First-principles data

With LAK, we obtain for a Zr$_{Mn}$ center in MnB$_{2}$ [P6/mmm, hexagonal] (on 1 of 8 sublattice sites) (remark: doubtful: it includes the strain energy of another functional's geometry) an energy of substitution of -1.0 eV.
Calculations on a sheet of SnGeCr2Te6 with LDA yield a highest spin moment of any atom of 2.701 μ_B.